r²SCAN run on RhTi₂Si₂ (P4/mbm, No. 127) finished: ρ = 5.83 g/cm3, E_coh = 5.76 eV atom⁻¹, density of states at the Fermi energy = 0.517 per eV per atom